Simulation summary

DFT (r2SCAN) predicts that GaAl2PAs2 (Cm) (-1.5% biaxial strain in the (001) plane) has a me* of 0.34 m₀. DFT-PBEsol predicts that cubic Laves phase SrIr2 (-3.6% axial strain in the [111] direction) (remark: doubtful: the average over energy may be far from the value at the Fermi level itself, and can even change the other way) has an electronic DOS in a window of about ±0.2 eV centered on the Fermi energy of 1.062 states/eV per atom. DFT-PBEsol predicts that Cs2LiCoF6 (R-3m) (-1% biaxial strain in the (0001) plane) has a largest single-site spin moment (m_max) of 2.968 Bohr magnetons, a total energy per atom referenced to zero strain of 0.340 meV per atom and an average in-plane stress (tensile positive) of -0.827 GPa. SevenNet-l3i5 (machine-learned potential) gives BaSrRu2O6 (Imm2) ((001) in-plane biaxial strain of +2%) a total energy per atom referenced to zero strain of 7.822 meV per atom and an average in-plane stress (tensile positive) of 4.741 GPa. DFT-PBEsol gives ThHf2O6 (C2/m) (remark: without LO-TO splitting) a highest-frequency Γ mode without LO–TO splitting of 719 cm^-1. DFT (LDA) predicts that ordered Mg0.2Zn0.8O (R-3m) (remark: doubtful) has a mh* (harmonic average over directions) of 1.007 m₀. rSCAN predicts that CsRbGeBr3I3 (C2) (with the lattice vectors of CsRbSnBr3I3) has a calculated minimum direct band gap of 0.389 eV. HSE06@PBE gives ZnSiO3 (zinc metasilicate) (Ibam) (initial space group: Ibam) a calculated band gap Eg of 5.4 eV.